Simulation summary

Compound	Symmetry	Case	observed	Method	Calculated largest energy gap near the Fermi level [eV]	Calculated E$_{LUMO}$ − E$_{HOMO}$ [eV]
Cu2O	Pn-3m	Be substituting for Cu, 3.12% Be	undoped Cu2O (cuprite, Pn-3m): band gap 2.06 eV	hybrid DFT (HSE06)	1.685	0.000